First-principles data

| Crystal | Space group | Case | Method | Remark | Result |
|---|---|---|---|---|---|
| monoclinic ZrO2 | P21/c | Ga on Zr's site next to Ga on Zr's site, charge -1, spin 1/2, about C1 symmetry, nucleus: Ga with 6 O at 1.93 to 2.07 Å, part of the defect, 1.98 Å from the atom with the most spin | HSE06 hybrid DFT | this charge is never the stable one; the isotropic part lacks core polarization | ⁶⁹Ga A-tensor eigenvalue of least magnitude -71.0 MHz; ⁶⁹Ga A-tensor eigenvalue of intermediate magnitude -72.3 MHz; largest-magnitude principal value of the ⁶⁹Ga hyperfine tensor -73.9 MHz |
| SiO2 (amorphous, dried, strained and exposed Si, free OH: 1.4/nm²) | - | N atom (bonded to 2 C and Ta, and to Si of the surface; one of 2 alike) of intact adsorbed Ta(NMe2)5, coverage 0.69 per nm² | r2SCAN ΔSCF on r2SCAN+rVV10 geometries | its lab check passed, but had no case like this; one small patch, and a learned potential made the glass; the surface is metastable, as it has a lower form; at best metastable, as a reacted form is lower | N 1s binding energy (referenced to the vacuum level of the adsorbate-free surface, calibrated to one measured line) 404.47 eV |
| β-gallium sesquioxide | - | complex formed by Al substituting for Ga and the O vacancy, on the O site with 3 Ga neighbours at a mean 1.91 Å and the Ga site with 6 O neighbours at a mean 2.00 Å, net spin 0 μB at charge +2 and 1 μB at charge +1, in a metastable form at charge +2 | HISS | one charge is never the lowest (negative U); the pair isn't bound at some charges; such values missed their lab check | vertical absorption energy for exciting an electron from the defect at charge +1 to the conduction band 3.49 eV |
| rhombohedral LaAlO3 | R-3c | Mg on Al's site, net spin 2 μB at charge +1 and 1 μB at charge 0 | HISS | such values missed their lab check | vertical PL energy, conduction band electron captured by the defect at q = +1 4.01 eV; vertical valence-band-to-defect transition energy, initial charge +1 2.15 eV |
| zinc-blende GaAs | F-43m | As on Ga's site next to Te on As's site, charge 0, spin 1/2, about C3v symmetry | HSE06 hybrid DFT | - | total arsenic spin population 0.82 electrons; total gallium spin population 0.16 electrons; total tellurium spin population 0.02 electrons |
| rutile germanium(IV) oxide | No. 136 | vanadium substituting for Ge, charge 0, spin 1/2, about D2h symmetry, nucleus: Ge with 6 O at 1.87 to 1.91 Å, 3.44 Å from the atom with the most spin, mean of 4 alike | r2SCAN on HSE06 geometries | the isotropic part lacks core polarization | ⁷³Ge isotropic HF parameter a -0.91 MHz; ⁷³Ge axial hyperfine parameter b (defined by A∥ = a + 2b) -0.06 MHz |
| hexagonal GaN (P63mc) in which Bi substitutes for 1.39% of the N (dopant concentration 6.1×10²⁰ cm⁻³) | - | periodic array of neutral dopants, at the undoped r2SCAN lattice, no spin-orbit coupling | TASK on r2SCAN geometries | not checked against measurements | impurity scattering potential for electrons (rms matrix element times cell volume) at q = 0.40 Å⁻¹ and 0.65 eV from the conduction band edge 72 eV Å³ |
| pristine GaN(10-10) | - | surface Ga atom (bonded to 3 N, and to O of the adsorbate; 0.1 Å below the adsorbate-free surface's top heavy atom; one of 2 alike) beside reacted H2O2 (split into HO2 (on Ga) and H (on N)), coverage 1.01 per nm² | r2SCAN ΔSCF on r2SCAN+rVV10 geometries | its lab check passed, but had no case like this; other products may be lower | Ga 2p3/2 relative binding energy (substrate line set to zero) 0.39 eV; initial-state part of BE(Ga 2p3/2) − BE(substrate Ga 2p3/2) 0.18 eV; final-state (screening) contribution to the Ga 2p3/2 binding energy shift from the substrate line 0.21 eV |
| pristine Rh(111) | - | C atom (bonded to 3 H and S) of intact adsorbed MeSH, coverage 1.01 per nm² | RPBE ΔSCF on r2SCAN+rVV10 geometries | not checked against measurements; at best metastable, as a reacted form is lower | core-level C 1s binding-energy shift (relative to C bonded to 3 H and S in gaseous MeSH, after adding the adsorbate-free surface's work function) -1.62 eV |
| reaction Al(iPr-amd)Cl2* → AlCl2* + iPr-amd* on Al/Cu-terminated θ-CuAl2(101) | - | iPr-amd: N,N'-diisopropylacetamidinate | harmonic transition-state theory on rev-vdW-DF2 | this method missed its lab check on barriers | decadic logarithm of the forward rate coefficient in s⁻¹ at 200 °C 1.5; decadic logarithm of the forward rate coefficient in s⁻¹ at 300 °C 3.5; decadic logarithm of the forward rate coefficient in s⁻¹ at 400 °C 4.8; log10 kb (s⁻¹ per site, unit coverages) at 300 °C 3.5; common logarithm of the reaction probability per molecule striking the surface from the gas at 300 °C -6.8 |
| Zr–O bond-breaking reaction in the etching of ZrO2 by aqueous HF2⁻ with NH4⁺, modeled by the Zr(OH)3-OZr(OH)3 cluster | - | 3 further explicit waters, etchant at 1 mol/L, its parts already together, a path on which the metal first binds the new group | r2SCAN-D4/SMD//B3LYP-D4 | this method missed its lab check; includes the metal's uptake of water; the metal may hold too few waters; forms with a further bridge, which can be much lower, were left out | relative Gibbs energy of the pre-reactive complex (25 °C, separated reactants as zero) -69.0 kJ mol⁻¹; relative Gibbs energy of TS1 (Zr-F formation, 25 °C, separated reactants taken as zero) -58.1 kJ mol⁻¹; Gibbs free energy at 25 °C of intermediate Int1 (after the metal binds a new ligand other than water, before bond cleavage) referenced to the infinitely separated reactants -117.1 kJ mol⁻¹; G(TS2) − G(separated reactants), Zr–F forming, Zr–O breaking, 25 °C -85.2 kJ mol⁻¹; Gibbs energy of the 2nd intermediate with respect to the infinitely separated reactants at 25 °C (bond retained, new group other than water coordinated to the metal) -147.2 kJ mol⁻¹; Gibbs free energy of TS3 (2 H transfers) relative to the separated reactants at 25 °C -121.7 kJ mol⁻¹ |
| baddeleyite-type hafnium(IV) oxide | - | complex formed by Ba substituting for Hf and N substituting for O, charge -1, on the O site with 3 Hf at 2.04 to 2.14 Å | r2SCAN meta-GGA | such values missed their lab check | initial-state O 1s BE shift vs. pristine bulk (one atom at 2.7 Å from the defect center, lower-valued of 2 distinct environments there) -0.56 eV; initial-state O 1s core-level binding energy shift relative to the pristine crystal for an atom 2.7 Å from the defect center (higher value of 2 inequivalent site types at that distance) 0.26 eV; initial-state ΔBE(O 1s) vs. defect-free crystal (single atom at r = 2.8 Å from defect center) 1.78 eV; O 1s XPS BE shift vs. pristine bulk in the initial-state approximation (single atom 2.9 Å from the defect centre, 4th highest in value of 4 environments at this distance) -0.90 eV; initial-state chemical shift of the oxygen 1s binding energy, referenced to the perfect host, for the atom with the 3rd highest value among 4 distinct kinds located 2.9 Å from the centre of the defect -0.33 eV; O 1s BE(defective) − BE(pristine), initial state only, single atom, 2nd highest value of 4 kinds of site at 2.9 Å from the defect centre -0.11 eV |